O-adsorbed TiN(100) (θ = 11.2 O/nm², initially adsorbate-free surface), A = 0.71 nm² per surface cell / r²SCAN+rVV10 (remark: a rebuilt layer, which a real surface needn't reach; from a provisional projection; the slab may be too thin) / average ICOHP of the O-Ti bonds for added O coordinated to 2 Ti -6.08 eV / ⟨ICOBI⟩(O–Ti), added O, CN_Ti = 2 0.96